compound	system	method	remark	result
distorted bare cubic TaN(100) surface	reaction Hf(NMe2)4 → Hf(NMe2)3* + NMe2* (Hf(NMe2)4 = tetrakis(dimethylamido)hafnium) at a full inhibitor layer of aniline (bound by aniline → C6H6N* + ½ H2; 3.9 per nm²), 1.54 nm² cell, gas at 10 Pa	transition-state theory on r2SCAN+rVV10	not checked against measurements; a structure isn't fully relaxed; from a constrained structure, not a true saddle; its electronic state is in doubt; the final products' energy is unknown; the ideal slab's distortion is peculiar to this cell; with estimated vibrations	log10 of the net rate per site in s⁻¹, ignoring competing reactions (150 °C) -47.3; log10 of the net rate per site in s⁻¹, ignoring competing reactions (250 °C) -39.6; log10 of the net rate per site in s⁻¹, ignoring competing reactions (350 °C) -34.3
clean Ru(0001) surface	reaction RuCpEt(CO)2 → Ru(C5H5)Et(CO)* + CO* (RuCpEt(CO)2 = dicarbonyl(cyclopentadienyl)(ethyl)ruthenium) at a full inhibitor layer of acetylacetone (enol) (bound by Hacac → C5H7O2* + ½ H2; 2.5 per nm²), less one molecule per cell,, 1.57 nm² cell, gas at 10 Pa	transition-state theory on r2SCAN+rVV10	not checked against measurements; from a constrained structure, not a true saddle; the product can fall back, so it assumes a further step that takes 1 s; the top may be a constrained point on the way into the layer; with estimated vibrations	log10 of the net rate per site in s⁻¹, ignoring competing reactions (150 °C) 2.1; log10 of the net rate per site in s⁻¹, ignoring competing reactions (250 °C) 1.1